Simulation summary

According to PBEsol, Mg₃Li₂Au intermetallic in P-3m1 has a unit-cell parameter a of 4.645 Å, a lattice parameter c of 5.734 Å, a density of 4.397 g/cm3, an average nearest-neighbour interatomic distance of 2.776 Å, a minimum distance from Li to its nearest neighbors of 2.737 Å and a longest Li–neighbour distance in the first coordination sphere of 3.422 Å.

At the PBE level, Ti₅Mo₂C₃N₄ in Cm (-1.5% equibiaxial strain in (001)) shows an electronic density of states near the Fermi level (within about 0.4 eV) of 0.396 states/eV per atom.

At the HSE03 level, a 2D form of InGaS₃ (indium gallium sulfide) (with the lattice vectors of InGaSe₃) (remark: doubtful) shows an ionization potential (IP) of 7.60 eV.

At the PBE level, tetragonal strontium magnesium tungstate (uniaxial strain ε = +0.5% along [001]) (remark: doubtful) shows a CBM effective mass of 1.26 m_0.

According to MACE-MPA-0 (machine-learned potential), SnSiC2 in P3m1 has a lowest optical phonon frequency at Γ (imaginary shown as negative) of 73.20 cm-1.

According to PBE, GaAlNAs in P3m1 (-1.5% uniaxial strain along [0001]) has a volume of 16.5 Å³/atom.

According to PBE, Rb2NaBiCl6 in P4/mmm (+2% biaxial strain in the (001) plane, other dimensions held) has an average nearest-neighbour interatomic distance of 2.881 Å, a minimum distance from Cl to its nearest neighbors of 2.667 Å and a longest Cl–neighbour distance in the first coordination sphere of 2.786 Å.

According to PBE, indium trifluoride in Pm-3m (remark: doubtful) has a lowest optical phonon frequency at Γ (imaginary shown as negative) of 82.32 cm-1.